DFT results

Formula  Space group  Functional  Remark  net magnetic moment μ [μB/atom]
Ga8B9N9Se8  R-3m, no. 166  r²SCAN+rVV10  -  0.0
Mn3O2F4  P41212, no. 92  r²SCAN+U  -  1.4
Pd3Ba2O4Cl2  I4/mmm, no. 139  DFT-r2SCAN  the magnetic order is undecided  0.0
SbSeCl  R-3m, no. 166  optB86b-vdW  -  0.0
Mn2KF6  Fm-3m, no. 225  DFT-r2SCAN  -  1.0
Cs2Au2ICl5  Pmm2  r²SCAN+rVV10  -  0.0
Fe2CeSi2  I4/mmm, no. 139  DFT-r2SCAN  -  1.2
GdLaI6  R3, no. 146  DFT-r2SCAN  the magnetic order is undecided  0.9
CoAsTe  P21/c, no. 14  DFT-r2SCAN  -  0.0
Ta2NiB2  P4/mbm  DFT-r2SCAN  -  0.0
LaCuZnAs2  Cm  r²SCAN+rVV10  -  0.0
OsCs2I6  I4/mmm, no. 139  DFT-r2SCAN  -  0.0
KSbF4  P-421m, no. 113  r²SCAN+rVV10  -  0.0
ReAg2I6  I4/mmm, no. 139  r²SCAN+rVV10  -  0.0
Ta2Ce3N6  I4/mmm, no. 139  DFT-r2SCAN  the magnetic order is undecided  0.3
Ba3CoN3  P63/m  DFT-PBEsol  -  0.0
ZnFe12N4  Im-3, no. 204  DFT-r2SCAN  -  0.7
CsKMg2F6  Fm-3m  r²SCAN+rVV10  -  0.0
Ag3PO4  Pmn21, no. 31  DFT-r2SCAN  -  0.0
PbS  Cmcm  DFT-r2SCAN  -  0.0
U3O6F  P-1, no. 2  DFT-r2SCAN  -  0.5
Tc2N  P63/mmc  DFT-r2SCAN  -  0.0
thiospinel Sc2MnS4  -  DFT-PBE  -  0.0
NiCoFe2  I4/mmm, no. 139  DFT-PBE  -  1.8